1. CdHe2SnF6 [Fm-3m]: EV93 one-third of the trace of the high-frequency dielectric tensor 2.023, directionally averaged long-wavelength refractive index 1.422, double refraction (n$_{e}$ − n$_{o}$) 0.000
2. tetragonal ordered Hf$_{0.5}$Zr$_{0.5}$SiO$_{4}$ [I-4m2, tetragonal]: LDA one-third of the trace of the high-frequency dielectric tensor 4.071, directionally averaged long-wavelength refractive index 2.018, double refraction (n$_{e}$ − n$_{o}$) 0.053
3. K3RbGe2As4 [Cm], -1% uniaxial strain along [100]: GGA-PBEsol (remark: doubtful) one-third of the trace of the high-frequency dielectric tensor 7.205, directionally averaged long-wavelength refractive index 2.684
4. tetragonal ordered NaIn$_{0.5}$Ga$_{0.5}$Te$_{2}$ [I-42m, tetragonal]: GGA-PBEsol (remark: doubtful) one-third of the trace of the high-frequency dielectric tensor 6.852, directionally averaged long-wavelength refractive index 2.618
5. monoclinic Sr$_{2}$LaYAg$_{2}$Se$_{6}$ [Cm, monoclinic]: GGA-PBEsol (remark: doubtful) one-third of the trace of the high-frequency dielectric tensor 8.186, directionally averaged long-wavelength refractive index 2.861
6. Rb2LuGaBrCl5 [P1]: r²SCAN one-third of the trace of the high-frequency dielectric tensor 3.009, directionally averaged long-wavelength refractive index 1.735
7. monoclinic Fr$_{2}$Na$_{3}$BrCl$_{4}$ [Cm, monoclinic]: r²SCAN one-third of the trace of the high-frequency dielectric tensor 2.505, directionally averaged long-wavelength refractive index 1.583
8. tetragonal Rb$_{2}$ScCl$_{5}$ [P4/mmm, tetragonal], at the lattice parameters of Cs$_{2}$ScCl$_{5}$: GGA-PBEsol one-third of the trace of the high-frequency dielectric tensor 2.580, directionally averaged long-wavelength refractive index 1.606, double refraction (n$_{e}$ − n$_{o}$) 0.058
9. trigonal silver dicyanamide, under +2.25% shear between [0001] and [11-20]: r2SCAN+D4 one-third of the trace of the high-frequency dielectric tensor 3.619, directionally averaged long-wavelength refractive index 1.902
10. hexagonal K$_{2}$TiH$_{6}$ [P-62m, hexagonal]: LDA one-third of the trace of the high-frequency dielectric tensor 4.367, directionally averaged long-wavelength refractive index 2.090, double refraction (n$_{e}$ − n$_{o}$) 0.352
11. tetragonal SrCuTeF [P4/nmm, tetragonal], under uniaxial strain of -2.4% in the [100] direction: r²SCAN one-third of the trace of the high-frequency dielectric tensor 6.013, directionally averaged long-wavelength refractive index 2.452
12. BaCa8As6 [R-3]: r²SCAN one-third of the trace of the high-frequency dielectric tensor 6.710, directionally averaged long-wavelength refractive index 2.590